Simulation summary

r2SCAN gives the (11-20) face of rhombohedral InGa4P4As [R3m] (7.9 Å thin film) a surface energy σ of 0.77 J m⁻².